First-principles data

- (101)-oriented alpha-cristobalite SiO2 with 4.9 Q3 Si-OH surface sites per nm², gain peak (mostly the O-H stretch of hydrogen-bonded OH bonded to Si) in the infrared difference spectrum (after less before, reacting groups only, field normal to the surface, 20 cm-1 line width) of the step Hf-O-H* + ZrCl4 → Hf-O-ZrCl3* + HCl (earlier: HfCl4 binds at O-H and loses Cl as HCl, then H2O replaces the grafted group's Cl with OH, releasing HCl (three times)), 1.6 nm² cell: r²SCAN+rVV10 (remark: not checked against measurements; the product may have lower forms) infrared intensity per cell of a single line as high as the gain peak 140 km/mol